At the r2SCAN meta-GGA level, dissolved Mo in HfN (Fm-3m) (rich limits set by the pure elements or spontaneous vacancies, ignoring other compounds) (remark: this method missed its lab check) shows a Q (V_Hf mechanism, equilibrium, Hf-rich, from the most stable site) of 4.85 eV and an activation energy for Hf-vacancy-mediated diffusion at equilibrium under N-rich conditions, referenced to the most stable site of 3.97 eV.